Computed values

crystal, case, method, remark, ΔE_rxn (separated reactants → adsorbed products) [eV], reaction energy between isolated reactants and isolated products [eV]
amorphous Si3N4 with surface densities of 4.3 NH2 and 4.3 NH per nm², "reaction [C2H3O2]* + Hf(NMe2)4 → NMe2* + [C2H3O2]Hf(NMe2)3 (Hf(NMe2)4 = tetrakis(dimethylamido)hafnium) at a full inhibitor layer of acetic acid (bound by AcOH + NH2* → C2H3O2* + NH3; 4.3 per nm²), slab cell with a surface area of 1.16 nm²", optB88-vdW//r²SCAN+rVV10, not checked against measurements; its edge-sharing tetrahedra may be unusually reactive; one patch of a glass that a learned potential made; the slab has a lower form, -1.49, -0.54